First-principles data

## β-Si3N4(0001) with 6.0 OH and 6.0 NH per nm², carrying the product of O-H* + Ru(dmpd)2 → O-Ru(dmpd)* + Hdmpd, reaction Ru(dmpd)* + H2 → RuH* + Hdmpd, 1.50 nm² periodic slab model
r2SCAN+rVV10 results
remark: the precursor's own reaction is doubtful; the slab has a lower form
Ru–H bond length of the newly formed bond in the product: 1.56 angstrom

## amorphous SiO2 with 4.1 F per nm², reaction F* + Hf(NEtMe)4 → NEtMe* + HfF(NEtMe)3 (Hf(NEtMe)4 = tetrakis(ethylmethylamido)hafnium), 1.45 nm² cell
optB88-vdW//r2SCAN+rVV10 results
remark: not checked against measurements; one patch of a glass that a learned potential made; the slab has a lower form
reaction energy to the adsorbed products, relative to the separated reactants: -1.53 eV
overall energy change of reaction from isolated reactants to isolated products: -0.74 eV
gaseous product desorption energy: 0.79 eV

## bare tungsten(110), reaction [C11H26NSi]* + Hf(NMe2)4 → NMe2* + [C11H26NSi]Hf(NMe2)3* (Hf(NMe2)4 = tetrakis(dimethylamido)hafnium) at a full inhibitor layer of (dimethylamino)dimethyl(octyl)silane (bound by SiMe2(nOct)(NMe2) → SiC11H26N* + CH3*; 1.3 per nm²), lateral cell area 1.48 nm², under 10 Pa of gas
transition-state theory on optB88-vdW//r2SCAN+rVV10 results
remark: not checked against measurements; from a constrained structure, not a true saddle; its electronic state is in doubt; with estimated vibrations
log10 k_fwd (k_fwd in s⁻¹, adsorbed reactant) at 250 °C: -17.7

## hydroxylated h-La2O3(0001) with 10.0 OH nm⁻², reaction [C6H6N]* + MoCl5 → Cl* + [C6H6N]MoCl4 at a full inhibitor layer of aniline (bound by aniline + OH* → C6H6N* + H2O; 3.3 per nm²), less one molecule per cell,, 1.20 nm² periodic slab model
rev-vdW-DF2//r2SCAN+rVV10 results
remark: not checked against measurements; the adsorbed precursor is ionized, so this holds only at about one per cell; the slab has a lower form; the surface has many forms, and lower ones may exist
barrier height measured from the adsorbed state: 0.15 eV

## pristine TiN(100), reaction C4H3S* + H2 → thiophene + H* at a full inhibitor layer of thiophene (bound by thiophene → C4H3S* + ½ H2; 3.9 per nm²), 1.78 nm² periodic slab model
r2SCAN+rVV10 results
Bader partial charge on the reacting S atom in the transition-state structure: 0.12 e
Bader partial charge on the reacting C atom in the transition-state structure: -0.50 e

## wurtzite CoO(0001) with 5.7 bridging OH per nm² (a model of native cobalt oxide), reaction O-[C6H11]* + MoO2Cl2 → O-MoOCl2(O[C6H11])* at a full inhibitor layer of 3-hexyne (bound by hexyne + H* → C6H11*; 2.8 per nm²), less one molecule per cell,, 1.40 nm² periodic slab model
optB88-vdW//r2SCAN+rVV10 results
remark: not checked against measurements; other bonds change too; this method nearly closes the oxide's gap
reaction energy to the adsorbed products, relative to the separated reactants: -1.75 eV

## amorphous WO3 with an OH density of 4.1 nm⁻², as a model of native W oxide, H2O adsorbed on a full inhibitor layer of trimethoxy(propyl)silane (bound by Si(nPr)(OMe)3 + H* → SiC5H13O2* + CH4O; 2.0 per nm²), 1.46 nm² periodic slab model
transition-state theory on HSE06-D3(BJ)//r2SCAN+rVV10 results
remark: r2SCAN+rVV10 missed its lab check on layers' densities and losses; one patch of a glass that a learned potential made
base-10 logarithm of the rate constant for desorption of the intact molecule in s⁻¹ at 150 °C: 12.7

## bare copper(111), reaction HfCp(NMe2)3 → Hf(C5H5)(NMe2)2* + NMe2* (HfCp(NMe2)3 = (cyclopentadienyl)tris(dimethylamido)hafnium) at a full inhibitor layer of isopropanol (bound by iPrOH → C3H7O* + ½ H2; 3.4 per nm²), less one molecule per cell,, 1.48 nm² periodic slab model
optB88-vdW//r2SCAN+rVV10 results
remark: not checked against measurements; the inhibitors move aside, over an unknown barrier
reaction energy to the adsorbed products, relative to the separated reactants: 0.88 eV

## a-HfO2 with an OH site density of 6.7 sites/nm², reaction O-H* + HfCl4 → O-HfCl3* + HCl at a full inhibitor layer of trichloro(propyl)silane (bound by Si(nPr)Cl3 + H* → SiC3H7Cl2* + HCl; 2.5 per nm²), less one molecule per cell,, 1.19 nm² periodic slab model
r2SCAN+rVV10 results
remark: not checked against measurements; one patch of a glass that a learned potential made
transition-state energy referenced to the reactants at infinite separation: -0.94 eV
barrier height measured from the adsorbed state: 0.94 eV
shift of the transition-state energy by the inhibitor, inhibited less uninhibited surface, each at its best site: 0.70 eV
reaction energy to the adsorbed products, relative to the separated reactants: -1.20 eV
overall energy change of reaction from isolated reactants to isolated products: -0.91 eV

## pristine NiAl(110), reaction MoF6 → MoF5* + F*, 0.92 nm² periodic slab model
r2SCAN+rVV10 results
remark: this method missed its lab check on barriers; a higher saddle may lie on the way; a lower path may exist; other bonds change too
transition-state energy referenced to the reactants at infinite separation: -3.19 eV

## clean C54-TiSi2(001) surface, reaction [C2H5O]* + Hf(NMe2)4 → NMe2* + [C2H5O]Hf(NMe2)3 (Hf(NMe2)4 = tetrakis(dimethylamido)hafnium) at a full inhibitor layer of ethanol (bound by EtOH → C2H5O* + H*; 5.1 per nm²), 1.57 nm² periodic slab model
optB88-vdW//r2SCAN+rVV10 results
remark: not checked against measurements; a surface atom is drawn up, over an unknown barrier; the slab has a lower form
overall energy change of reaction from isolated reactants to isolated products: -0.02 eV

## hydrogen-terminated 4H-SiC(0001) surface with one H bonded to each topmost Si, reaction Si-H* + Hf(MeCp)2Me(OMe) → Si-OMe* + HfH(MeCp)2Me (Hf(MeCp)2Me(OMe) = methoxo(methyl)bis(methylcyclopentadienyl)hafnium), lateral cell area 0.98 nm², under 10 Pa of gas
transition-state theory on rev-vdW-DF2//r2SCAN+rVV10 results
remark: this method missed its lab check on sticking probabilities; a lower path may exist; on the hexagonally stacked one of this polytype's two terraces; with estimated vibrations
log10 k_fwd (k_fwd in s⁻¹, adsorbed reactant) at 250 °C: -16.3

## bare Ru(0001), H2O adsorbed on a full inhibitor layer of pivalic acid (bound by tBuCOOH → C5H9O2* + ½ H2; 3.8 per nm²), 1.57 nm² cell
rev-vdW-DF2//r2SCAN+rVV10 results
remark: r2SCAN+rVV10 missed its lab check on layers' densities and losses
molecular adsorption energy (negative if bound): -0.90 eV

## bare cobalt(0001), reaction Ru(tmm)(CO)3 → Ru(tmm)(CO)2* + CO* (Ru(tmm)(CO)3 = tricarbonyl(trimethylenemethane)ruthenium) at a full inhibitor layer of butanal (bound by butanal → C4H7O* + ½ H2; 6.1 per nm²), lateral cell area 1.47 nm², under 10 Pa of gas
transition-state theory on rev-vdW-DF2//r2SCAN+rVV10 results
remark: not checked against measurements; from a constrained structure, not a true saddle; the final products' energy is unknown; the inhibitors move aside, over an unknown barrier; with estimated vibrations
log₁₀ of the net reaction rate per surface site (s⁻¹) at 150 °C, side reactions ignored: -69.5
log₁₀ of the net reaction rate per surface site (s⁻¹) at 250 °C, side reactions ignored: -56.4
log₁₀ of the net reaction rate per surface site (s⁻¹) at 350 °C, side reactions ignored: -47.5

## 2×1 reconstruction of the Si0.5Ge0.5 (100) surface terminated with one hydrogen per dimerized atom, reaction MoOCl4 → MoCl4* + O*, 1.22 nm² periodic slab model
r2SCAN+rVV10 results
remark: not checked against measurements; one random arrangement of the alloy; other bonds change too
reaction energy from the separated reactants to the adsorbed products, with the surface annealed: -1.55 eV

## a-Al2O3 with an OH site density of 7.2 sites/nm², reaction O-H* + GaCl3 → O-GaCl2* + HCl at a full inhibitor layer of aniline (bound by aniline + OH* → C6H6N* + H2O; 4.5 per nm²), less one molecule per cell,, lateral cell area 1.11 nm², under 10 Pa of gas
transition-state theory on optB88-vdW//r2SCAN+rVV10 results
remark: not checked against measurements; one patch of a glass that a learned potential made; the slab has a lower form; with estimated vibrations
Arrhenius Ea of the reaction from the adsorbed state at 250 °C: 0.96 eV
log10 k_fwd (k_fwd in s⁻¹, adsorbed reactant) at 250 °C: 3.8
log kb (base 10, backward reaction, s⁻¹) at 250 °C: 8.5
Arrhenius-form activation energy for release of the gaseous product from the surface at 250 °C: 0.37 eV
lg(k_des/s⁻¹) for gaseous product desorption, T = 250 °C: 11.4
log10 of the reactive sticking coefficient at 250 °C: -2.4

## model ruthenium native oxide, disordered RuO2 on Ru(0001), OH density 3.8 per nm², tetrakis(dimethylamido)zirconium adsorbed, 1.57 nm² periodic slab model
r2SCAN+rVV10 results
remark: not checked against measurements; includes a change of the surface's moments; includes a rearrangement of the surface; one patch of a glass that a learned potential made
molecular adsorption energy (negative if bound): -3.88 eV

## bare molybdenum(110), Si(NCO)4 adsorbed on a full inhibitor layer of butanethiol (bound by BuSH → C4H9S* + ½ H2; 5.9 per nm²), 1.54 nm² periodic slab model
transition-state theory on optB88-vdW//r2SCAN+rVV10 results
remark: not checked against measurements; its electronic state is in doubt; with estimated vibrations
base-10 logarithm of the rate constant for desorption of the intact molecule in s⁻¹ at 150 °C: 11.8
base-10 logarithm of the rate constant for desorption of the intact molecule in s⁻¹ at 250 °C: 13.0

## H-terminated Ge(100)-(2×1), one H per surface dimer atom, B2H6 adsorbed, 1.28 nm² periodic slab model
r2SCAN+rVV10 results
closest approach of the molecule's B to any surface H atom: 2.88 angstrom

## amorphous MoO3 with 4.1 OH per nm² (a model of molybdenum's native oxide), reaction O-[C4H12NSi]* + Hf(NMe2)4 → O-Hf(NMe2)3* + [C4H12NSi]NMe2 (Hf(NMe2)4 = tetrakis(dimethylamido)hafnium) at a full inhibitor layer of bis(dimethylamino)dimethylsilane (bound by SiMe2(NMe2)2 + H* → SiC4H12N* + C2H7N; 2.0 per nm²), less one molecule per cell,, 1.46 nm² cell, gas at 10 Pa
transition-state theory on r2SCAN+rVV10 results
remark: not checked against measurements; a structure isn't fully relaxed; from a constrained structure, not a true saddle; its electronic state is in doubt; may be too low, as electrons probably enter the slab's coarsely sampled conduction band; one patch of a glass that a learned potential made; other bonds change too; the separated products may be too high; with estimated vibrations
log₁₀ of the net reaction rate per surface site (s⁻¹) at 150 °C, side reactions ignored: -11.2
log₁₀ of the net reaction rate per surface site (s⁻¹) at 250 °C, side reactions ignored: -6.5
log₁₀ of the net reaction rate per surface site (s⁻¹) at 350 °C, side reactions ignored: -3.8

## pristine NiSi(010) in the Pnma setting, where b is the smallest lattice parameter, reaction Hf(NMe2)4 → C8H23HfN4* + H* (by C-H scission; Hf(NMe2)4 = tetrakis(dimethylamido)hafnium) at a full inhibitor layer of butanethiol (bound by BuSH → C4H9S* + H*; 4.4 per nm²), less one molecule per cell,, lateral cell area 1.13 nm², under 10 Pa of gas
transition-state theory on rev-vdW-DF2//r2SCAN+rVV10 results
remark: not checked against measurements; crowded by its periodic images; the inhibitors move aside, over an unknown barrier; the reference layer relaxed to a lower form; the slab has a lower form; with estimated vibrations
log10 k_fwd (k_fwd in s⁻¹, adsorbed reactant) at 250 °C: -11.0

## a-InGaZnO4 with an OH site density of 6.9 sites/nm², reaction [C6H5N]H* + Ru(EtCp)2 → [C6H5N]Ru(EtCp)* + EtCpH (Ru(EtCp)2 = bis(ethylcyclopentadienyl)ruthenium) at a full inhibitor layer of aniline (bound by aniline + OH* → C6H6N* + H2O; 4.3 per nm²), 1.16 nm² periodic slab model
rev-vdW-DF2//r2SCAN+rVV10 results
remark: not checked against measurements; from a constrained structure, not a true saddle; its electronic state is in doubt; one patch of a glass that a learned potential made; the slab has a lower form
transition-state energy referenced to the reactants at infinite separation: 5.52 eV
barrier height measured from the adsorbed state: 6.19 eV

## bare cubic TaN(100), distorted, reaction [C2H3O2]* + HfCl4 → Cl* + [C2H3O2]HfCl3* at a full inhibitor layer of acetic acid (bound by AcOH → C2H3O2* + ½ H2; 5.2 per nm²), 1.54 nm² cell, gas at 10 Pa
transition-state theory on optB88-vdW//r2SCAN+rVV10 results
remark: not checked against measurements; in the adsorbed product the ligand only bridges to the surface; its electronic state is in doubt; the ideal slab's distortion is peculiar to this cell; the product can fall back, so it assumes a further step that takes 1 s; with estimated vibrations
log₁₀ of the net reaction rate per surface site (s⁻¹) at 150 °C, side reactions ignored: -7.6
log₁₀ of the net reaction rate per surface site (s⁻¹) at 250 °C, side reactions ignored: -6.6
log₁₀ of the net reaction rate per surface site (s⁻¹) at 350 °C, side reactions ignored: -7.4

## rutile SnO2(110), hydroxylated (terminal OH: 4.7 nm⁻², bridging OH: 4.7 nm⁻²), reaction O-H* + HfCl4 → O-HfCl3* + HCl, lateral cell area 1.29 nm², under 10 Pa of gas
transition-state theory on optB88-vdW//r2SCAN+rVV10 results
remark: not checked against measurements; sensitive to the slab's thickness
Arrhenius-form activation energy for release of the gaseous product from the surface at 250 °C: 0.36 eV
lg(k_des/s⁻¹) for gaseous product desorption, T = 250 °C: 12.0